Simulation summary

KLuPo2 (P63/mmc, No. 194); vdW-DF-C09; lowest Γ-point phonon frequency excluding acoustic modes (imaginary reported as negative): 20.44 1/cm
GdCuO2 (P63/mmc, No. 194), biaxial ε_∥ = -3%, (0001) plane; r²SCAN; lowest Γ-point phonon frequency excluding acoustic modes (imaginary reported as negative): 29.29 1/cm
PbO2 (I4/m, No. 87), -1.5% [110] uniaxial strain; PBEsol; lowest Γ-point phonon frequency excluding acoustic modes (imaginary reported as negative): 46.48 1/cm
HgZn3STe3 (R3m, No. 160); r²SCAN; lowest Γ-point phonon frequency excluding acoustic modes (imaginary reported as negative): 19.82 1/cm
Sn4Ge7C (P3m1, No. 156); r²SCAN; lowest Γ-point phonon frequency excluding acoustic modes (imaginary reported as negative): 29.05 1/cm
Mo3Ru2Ni (P-6m2, No. 187); HSE06; lowest Γ-point phonon frequency excluding acoustic modes (imaginary reported as negative): 64.90 1/cm
SrYAl4 (F-43m), +0.5% biaxial strain in the (110) plane; PBEsol; lowest Γ-point phonon frequency excluding acoustic modes (imaginary reported as negative): 137.5 1/cm
La2AlCd (P4/mmm, No. 123); PET-OMat-S (machine-learned potential); lowest Γ-point phonon frequency excluding acoustic modes (imaginary reported as negative): 77.09 1/cm